Computed values

[r2SCAN+rVV10] silicon barium germanium oxide glass (Si0.73Ba0.17Ge0.1O1.83) (remark: a learned potential made the glass; this method failed its lab check; its conductivities tend to be low): Allen–Feldman κ at 100 K = 0.370 W/(m·K), Allen–Feldman κ at 150 K = 0.494 W/(m·K), Allen–Feldman κ at 200 K = 0.580 W/(m·K), Allen–Feldman κ at 250 K = 0.641 W/(m·K), Allen–Feldman κ at 400 K = 0.753 W/(m·K), Allen–Feldman κ at 500 K = 0.794 W/(m·K)
[r2SCAN+rVV10] Se-Ge-Sb-Te glass (16 at.% Ge, 7 at.% Sb and 7 at.% Te, balance Se) (remark: a learned potential made the glass): mass density (ρ) = 4.435 g cm⁻³, Young's modulus = 13.843 GPa, average coordination number Z = 2.423, average bond distance = 2.445 Å, ΔE_f = -0.102 eV per atom
[r2SCAN+rVV10] Se-Ge-S glass (16 at.% Ge and 9 at.% S, balance Se) (remark: a learned potential made the glass; this method failed its lab check; its conductivities tend to be low): κ at 300 K in the Allen-Feldman model = 0.127 W/(m·K), thermal diffusivity coefficient at 300 K = 0.101 mm²/s
[r2SCAN+rVV10] amorphous Hf36Ta33Si31 oxide (remark: a learned potential made the glass): isochoric specific heat capacity from harmonic phonons at 100 K = 0.139 J/(g K), isochoric specific heat capacity from harmonic phonons at 150 K = 0.205 J/(g K), isochoric specific heat capacity from harmonic phonons at 200 K = 0.257 J/(g K), isochoric specific heat capacity from harmonic phonons at 250 K = 0.298 J/(g K), isochoric specific heat capacity from harmonic phonons at 300 K = 0.330 J/(g K), isochoric specific heat capacity from harmonic phonons at 400 K = 0.375 J/(g K)